[r²SCAN] low-density non-crystalline InGaZnO₄ (mass density 5.24 g/cm³), H atom (neighbours Zn at 1.72 Å (which has 3 O), In at 1.91 Å (3 O); nearest O at 2.70 and 2.79 Å) at an O vacancy holding one H (charge 0; as H on metal; the missing O was bonded to 1 In, 1 Ga and 1 Zn; nearest metals In at 1.5 Å, Ga at 1.8 Å, Zn at 2.2 Å, Zn at 3.4 Å and Zn at 3.5 Å) (remark: a learned potential made the glass; this form is never the stable one in HSE06): net s spin on the atom (in its PAW sphere) = 0.089 electrons
[LAK on r²SCAN geometries] amorphous gallium-zinc oxide (1:1 Ga:Zn), H atom (neighbours Zn at 1.67 Å (which has 3 O), Zn at 1.68 Å (3 O); nearest O at 2.52 and 2.65 Å) at an O vacancy holding one H (charge 0; as H on metal; the missing O was bonded to 1 Ga and 3 Zn; nearest metals Zn at 1.7 Å, Zn at 2.0 Å, Ga at 2.2 Å, Zn at 2.7 Å and Zn at 3.0 Å) (remark: a learned potential made the glass; it may ionize in a larger cell; this form is never the stable one in HSE06): net s spin on the atom (in its PAW sphere) = 0.006 electrons